First-principles data

With HSE06 on r²SCAN geometries, we obtain for an O vacancy (charge +1; the missing O was bonded to 2 In and 1 Ga; nearest metals In at 1.7 Å, In at 2.1 Å, Ga at 2.1 Å, Ga at 3.2 Å and Zn at 3.4 Å) in amorphous 2:1:2 indium-gallium-zinc oxide (remark: not checked against measurements; a learned potential made the glass; it may ionize in a larger cell; this form is never the stable one in HSE06) a standard deviation of the whole ESR pattern from In, Ga and H hyperfine splittings of 287.6 mT, a standard deviation of the whole ESR pattern from In, Ga and H hyperfine splittings (without the nucleus that adds most) of 85.4 mT and a participation ratio of the spin (as a share of a cell of about 160 atoms) of 0.052.
With HSE06 on r²SCAN geometries, we obtain for an O vacancy (charge +1; the missing O was bonded to 3 Ga; nearest metals Ga at 1.9 Å, Ga at 2.1 Å, Ga at 2.4 Å, Ga at 2.8 Å and Zn at 3.1 Å) in amorphous GaZnO_x (Ga/Zn = 2/1) (remark: not checked against measurements; a learned potential made the glass; this form is never the stable one in HSE06) a standard deviation of the whole ESR pattern from In, Ga and H hyperfine splittings of 74.8 mT, a standard deviation of the whole ESR pattern from In, Ga and H hyperfine splittings (without the nucleus that adds most) of 5.8 mT and a participation ratio of the spin (as a share of a cell of about 170 atoms) of 0.035.
Calculations on an O vacancy (charge +1) in amorphous InGaZnO4 (a-InGaZnO4) with DFT (r2SCAN) (remark: not checked against measurements; a learned potential made the glass; such forms are almost never the stable ones; most sites may ionize in a larger cell; some sites ionize in HSE06) yield a standard deviation of the whole ESR pattern from In, Ga and H hyperfine splittings (mean over 53 sites) of 182.2 mT, a standard deviation of the whole ESR pattern from In, Ga and H hyperfine splittings (lowest of 53 sites) of 8.9 mT, a standard deviation of the whole ESR pattern from In, Ga and H hyperfine splittings (highest of 53 sites) of 476.4 mT and a scatter (1σ) of the standard deviation of the whole ESR pattern from In, Ga and H hyperfine splittings (over 53 sites) of 138.3 mT.
Calculations on interstitial H (charge 0; as H on metal; nearest metals Zn at 1.8 Å, Ga at 2.2 Å, In at 2.5 Å, Ga at 3.2 Å and Ga at 3.4 Å) in amorphous 2:3:1 indium-gallium-zinc oxide with HSE06 on r²SCAN geometries (remark: not checked against measurements; a learned potential made the glass; the structure isn't a minimum in HSE06; this form is never the stable one in HSE06) yield a standard deviation of the whole ESR pattern from In, Ga and H hyperfine splittings of 20.4 mT, a standard deviation of the whole ESR pattern from In, Ga and H hyperfine splittings (without the nucleus that adds most) of 14.7 mT and a participation ratio of the spin (as a share of a cell of about 170 atoms) of 0.023.
With HSE06 on r²SCAN geometries, we obtain for an O vacancy (charge +1; the missing O was bonded to 1 In and 2 Zn; nearest metals Zn at 1.8 Å, In at 2.0 Å, Zn at 2.3 Å, Zn at 3.4 Å and Zn at 3.5 Å) in amorphous InZnO_x (In/Zn = 1/1) (remark: not checked against measurements; a learned potential made the glass; this form is never the stable one in HSE06) a standard deviation of the whole ESR pattern from In, Ga and H hyperfine splittings of 355.8 mT, a standard deviation of the whole ESR pattern from In, Ga and H hyperfine splittings (without the nucleus that adds most) of 3.7 mT and a participation ratio of the spin (as a share of a cell of about 160 atoms) of 0.041.
With HSE06 on r²SCAN geometries, we obtain for an O vacancy holding one H (charge 0; as H on metal; the missing O was bonded to 2 In and 1 Ga; nearest metals Ga at 1.6 Å, In at 2.2 Å, In at 2.7 Å, Ga at 3.1 Å and Ga at 3.4 Å) in amorphous InGaO_x (In/Ga = 1/2) (remark: not checked against measurements; a learned potential made the glass; this form is never the stable one in HSE06) a standard deviation of the whole ESR pattern from In, Ga and H hyperfine splittings of 937.1 mT, a standard deviation of the whole ESR pattern from In, Ga and H hyperfine splittings (without the nucleus that adds most) of 29.8 mT and a participation ratio of the spin (as a share of a cell of about 180 atoms) of 0.022.
With HSE06 on r²SCAN geometries, we obtain for interstitial H (charge 0; as H on metal; nearest metals Zn at 1.7 Å, Zn at 1.9 Å, Zn at 2.7 Å, In at 2.8 Å and Zn at 2.8 Å) in amorphous In-Ga-Zn oxide (In:Ga:Zn = 1:3:2) (remark: not checked against measurements; a learned potential made the glass; this form is never the stable one in HSE06) a standard deviation of the whole ESR pattern from In, Ga and H hyperfine splittings of 16.6 mT, a standard deviation of the whole ESR pattern from In, Ga and H hyperfine splittings (without the nucleus that adds most) of 3.4 mT and a participation ratio of the spin (as a share of a cell of about 170 atoms) of 0.041.
With LAK on r²SCAN geometries, we obtain for interstitial H (charge 0; as H on metal; nearest metals Zn at 1.7 Å, Zn at 1.9 Å, Zn at 2.7 Å, In at 3.0 Å and Zn at 3.1 Å) in amorphous 3:1:2 indium-gallium-zinc oxide (remark: not checked against measurements; a learned potential made the glass; the structure isn't a minimum in HSE06; this form is never the stable one in HSE06) a standard deviation of the whole ESR pattern from In, Ga and H hyperfine splittings of 16.7 mT, a standard deviation of the whole ESR pattern from In, Ga and H hyperfine splittings (without the nucleus that adds most) of 7.5 mT and a participation ratio of the spin (as a share of a cell of about 170 atoms) of 0.040.
With LAK on r²SCAN geometries, we obtain for an O vacancy (charge +1; the missing O was bonded to 3 In and 1 Zn; nearest metals Zn at 2.0 Å, In at 2.1 Å, In at 2.5 Å, In at 3.0 Å and Zn at 3.6 Å) in amorphous 4:2:3 indium-gallium-zinc oxide (remark: not checked against measurements; a learned potential made the glass; it may ionize in a larger cell; this form is never the stable one in HSE06) a standard deviation of the whole ESR pattern from In, Ga and H hyperfine splittings of 252.6 mT, a standard deviation of the whole ESR pattern from In, Ga and H hyperfine splittings (without the nucleus that adds most) of 35.2 mT and a participation ratio of the spin (as a share of a cell of about 170 atoms) of 0.078.
With DFT (r2SCAN), we obtain for an O vacancy (charge +1; the missing O was bonded to 1 In, 1 Ga and 2 Zn; nearest metals Ga at 1.8 Å, In at 2.3 Å, Zn at 2.3 Å, Zn at 2.5 Å and Zn at 3.4 Å) in amorphous 4:1:1 indium-gallium-zinc oxide (remark: not checked against measurements; a learned potential made the glass; it may ionize in a larger cell; this form is never the stable one in HSE06) a standard deviation of the whole ESR pattern from In, Ga and H hyperfine splittings of 69.5 mT, a standard deviation of the whole ESR pattern from In, Ga and H hyperfine splittings (without the nucleus that adds most) of 31.8 mT and a participation ratio of the spin (as a share of a cell of about 170 atoms) of 0.045.
With DFT (r2SCAN), we obtain for interstitial H (charge 0; as H on metal; nearest metals Zn at 1.7 Å, In at 2.0 Å, Zn at 2.8 Å, Zn at 2.9 Å and Zn at 3.0 Å) in amorphous 2:1:3 indium-gallium-zinc oxide (remark: not checked against measurements; a learned potential made the glass; the structure isn't a minimum in HSE06; this form is never the stable one in HSE06) a standard deviation of the whole ESR pattern from In, Ga and H hyperfine splittings of 18.2 mT, a standard deviation of the whole ESR pattern from In, Ga and H hyperfine splittings (without the nucleus that adds most) of 13.1 mT and a participation ratio of the spin (as a share of a cell of about 160 atoms) of 0.057.
With DFT (r2SCAN), we obtain for interstitial H (charge 0; as H on metal; nearest metals Zn at 1.9 Å, Ga at 2.7 Å, Ga at 3.0 Å, Ga at 3.2 Å and Zn at 3.4 Å) in amorphous 1:2:1 indium-gallium-zinc oxide (remark: not checked against measurements; a learned potential made the glass; the structure isn't a minimum in HSE06; this form is never the stable one in HSE06) a standard deviation of the whole ESR pattern from In, Ga and H hyperfine splittings of 20.9 mT, a standard deviation of the whole ESR pattern from In, Ga and H hyperfine splittings (without the nucleus that adds most) of 2.0 mT and a participation ratio of the spin (as a share of a cell of about 170 atoms) of 0.018.
Calculations on an O vacancy (charge +1; the missing O was bonded to 2 Ga and 1 Zn; nearest metals Zn at 1.8 Å, Ga at 1.8 Å, Ga at 2.3 Å, Zn at 3.5 Å and In at 3.6 Å) in amorphous 1:4:1 indium-gallium-zinc oxide with LAK on r²SCAN geometries (remark: not checked against measurements; a learned potential made the glass; this form is never the stable one in HSE06) yield a standard deviation of the whole ESR pattern from In, Ga and H hyperfine splittings of 73.1 mT, a standard deviation of the whole ESR pattern from In, Ga and H hyperfine splittings (without the nucleus that adds most) of 6.1 mT and a participation ratio of the spin (as a share of a cell of about 170 atoms) of 0.036.
With LAK on r²SCAN geometries, we obtain for an O vacancy holding one H (charge 0; as H on metal; the missing O was bonded to 3 Ga; nearest metals Ga at 1.8 Å, Ga at 1.8 Å, Ga at 2.4 Å, Ga at 3.4 Å and Ga at 3.5 Å) in amorphous InGaO_x (In/Ga = 1/5) (remark: not checked against measurements; a learned potential made the glass; this form is never the stable one in HSE06) a standard deviation of the whole ESR pattern from In, Ga and H hyperfine splittings of 175.1 mT, a standard deviation of the whole ESR pattern from In, Ga and H hyperfine splittings (without the nucleus that adds most) of 44.9 mT and a participation ratio of the spin (as a share of a cell of about 180 atoms) of 0.046.
With DFT (r2SCAN), we obtain for an O vacancy (charge +1; the missing O was bonded to 2 In, 1 Ga and 1 Zn; nearest metals Ga at 1.9 Å, In at 2.1 Å, Zn at 2.5 Å, In at 2.7 Å and Ga at 3.0 Å) in amorphous 1:1:2 indium-gallium-zinc oxide (remark: not checked against measurements; a learned potential made the glass; this form is never the stable one in HSE06) a standard deviation of the whole ESR pattern from In, Ga and H hyperfine splittings of 95.1 mT, a standard deviation of the whole ESR pattern from In, Ga and H hyperfine splittings (without the nucleus that adds most) of 46.0 mT and a participation ratio of the spin (as a share of a cell of about 160 atoms) of 0.076.
With HSE06 on r²SCAN geometries, we obtain for an O vacancy (charge +1; the missing O was bonded to 2 Ga and 2 Zn; nearest metals Ga at 1.8 Å, Ga at 1.9 Å, Zn at 2.5 Å, Zn at 2.7 Å and Zn at 3.3 Å) in amorphous 1:1:4 indium-gallium-zinc oxide (remark: not checked against measurements; a learned potential made the glass; it may ionize in a larger cell; this form is never the stable one in HSE06) a standard deviation of the whole ESR pattern from In, Ga and H hyperfine splittings of 91.9 mT, a standard deviation of the whole ESR pattern from In, Ga and H hyperfine splittings (without the nucleus that adds most) of 38.9 mT and a participation ratio of the spin (as a share of a cell of about 160 atoms) of 0.043.
With DFT (r2SCAN), we obtain for an O vacancy (charge +1; the missing O was bonded to 2 In and 2 Zn; nearest metals In at 1.8 Å, Zn at 2.0 Å, In at 2.6 Å, Zn at 3.0 Å and Zn at 3.0 Å) in amorphous In-Zn oxide (In:Zn = 1:2) (remark: not checked against measurements; a learned potential made the glass; this form is never the stable one in HSE06) a standard deviation of the whole ESR pattern from In, Ga and H hyperfine splittings of 272.5 mT, a standard deviation of the whole ESR pattern from In, Ga and H hyperfine splittings (without the nucleus that adds most) of 4.7 mT and a participation ratio of the spin (as a share of a cell of about 160 atoms) of 0.060.
With LAK on r²SCAN geometries, we obtain for an O vacancy holding one H (charge 0; as H on metal; the missing O was bonded to 2 Ga and 1 Zn; nearest metals Zn at 1.9 Å, Ga at 1.9 Å, Ga at 2.3 Å, Zn at 3.3 Å and Ga at 3.3 Å) in amorphous GaZnO_x (Ga/Zn = 1/1) (remark: not checked against measurements; a learned potential made the glass; this form is never the stable one in HSE06) a standard deviation of the whole ESR pattern from In, Ga and H hyperfine splittings of 45.8 mT, a standard deviation of the whole ESR pattern from In, Ga and H hyperfine splittings (without the nucleus that adds most) of 19.5 mT and a participation ratio of the spin (as a share of a cell of about 160 atoms) of 0.053.
With HSE06 on r²SCAN geometries, we obtain for an O vacancy holding one H (charge 0; as H on metal; the missing O was bonded to 3 In; nearest metals In at 2.0 Å, In at 2.3 Å, In at 2.5 Å, In at 3.0 Å and In at 3.5 Å) in amorphous In-Ga-Zn oxide (In:Ga:Zn = 3:2:1) (remark: not checked against measurements; a learned potential made the glass; it may ionize in a larger cell; this form is never the stable one in HSE06) a standard deviation of the whole ESR pattern from In, Ga and H hyperfine splittings of 323.1 mT, a standard deviation of the whole ESR pattern from In, Ga and H hyperfine splittings (without the nucleus that adds most) of 177.2 mT and a participation ratio of the spin (as a share of a cell of about 170 atoms) of 0.049.
Calculations on an O vacancy holding one H (charge 0; as H on metal; the missing O was bonded to 3 Ga; nearest metals Ga at 1.6 Å, Ga at 1.8 Å, Ga at 2.0 Å, Ga at 3.5 Å and Ga at 3.5 Å) in amorphous GaZnO_x (Ga/Zn = 5/1) with DFT (r2SCAN) (remark: not checked against measurements; a learned potential made the glass; the structure isn't a minimum in HSE06; this form is never the stable one in HSE06) yield a standard deviation of the whole ESR pattern from In, Ga and H hyperfine splittings of 62.0 mT, a standard deviation of the whole ESR pattern from In, Ga and H hyperfine splittings (without the nucleus that adds most) of 19.4 mT and a participation ratio of the spin (as a share of a cell of about 170 atoms) of 0.043.
Calculations on an O vacancy (charge +1; the missing O was bonded to 3 In and 1 Zn; nearest metals In at 1.4 Å, In at 2.5 Å, In at 2.6 Å, Zn at 2.6 Å and Zn at 3.6 Å) in amorphous 2:1:1 indium-gallium-zinc oxide with HSE06 on r²SCAN geometries (remark: not checked against measurements; a learned potential made the glass; it may ionize in a larger cell; this form is never the stable one in HSE06) yield a standard deviation of the whole ESR pattern from In, Ga and H hyperfine splittings of 440.6 mT, a standard deviation of the whole ESR pattern from In, Ga and H hyperfine splittings (without the nucleus that adds most) of 65.2 mT and a participation ratio of the spin (as a share of a cell of about 170 atoms) of 0.052.
With DFT (r2SCAN), we obtain for an O vacancy holding one H (charge 0; as H on metal; the missing O was bonded to 3 Ga; nearest metals Ga at 1.9 Å, Ga at 2.0 Å, Ga at 3.0 Å, Ga at 3.0 Å and Ga at 3.0 Å) in amorphous Ga2O3 (a-Ga2O3) (remark: not checked against measurements; a learned potential made the glass; this form is never the stable one in HSE06) a standard deviation of the whole ESR pattern from In, Ga and H hyperfine splittings of 136.8 mT, a standard deviation of the whole ESR pattern from In, Ga and H hyperfine splittings (without the nucleus that adds most) of 9.4 mT and a participation ratio of the spin (as a share of a cell of about 180 atoms) of 0.026.
Calculations on interstitial H (charge 0; as H on metal; nearest metals Zn at 1.7 Å, Ga at 1.9 Å, Ga at 2.7 Å, Zn at 2.9 Å and Ga at 2.9 Å) in amorphous GaZnO_x (Ga/Zn = 1/2) with HSE06 on r²SCAN geometries (remark: not checked against measurements; a learned potential made the glass; the structure isn't a minimum in HSE06; this form is never the stable one in HSE06) yield a standard deviation of the whole ESR pattern from In, Ga and H hyperfine splittings of 17.9 mT, a standard deviation of the whole ESR pattern from In, Ga and H hyperfine splittings (without the nucleus that adds most) of 6.0 mT and a participation ratio of the spin (as a share of a cell of about 160 atoms) of 0.032.
With DFT (r2SCAN), we obtain for an O vacancy (charge +1; the missing O was bonded to 1 In and 2 Ga; nearest metals Ga at 1.7 Å, In at 2.1 Å, Ga at 2.4 Å, Ga at 2.7 Å and Ga at 3.5 Å) in amorphous InGaO_x (In/Ga = 3/1) (remark: not checked against measurements; a learned potential made the glass; this form is never the stable one in HSE06) a standard deviation of the whole ESR pattern from In, Ga and H hyperfine splittings of 134.7 mT, a standard deviation of the whole ESR pattern from In, Ga and H hyperfine splittings (without the nucleus that adds most) of 51.0 mT and a participation ratio of the spin (as a share of a cell of about 180 atoms) of 0.046.